DFT results

According to DFT-LDA, MgZn2O3 (space group Cm) (+2.4% equibiaxial strain in (100)) has an effective mass of electrons of 0.22 mₑ.